Formula & Symmetry & Theory & Result \\
\hline
IrCuZn & P3m1 & r²SCAN & total DOS at the Fermi energy calculated with SOC 0.51 per eV per atom; atomisation energy per atom including spin-orbit effects 3.98 eV/atom \\
BaSrCu3AmO6 & P4mm & r²SCAN & total DOS at the Fermi energy calculated with SOC 0.27 per eV per atom \\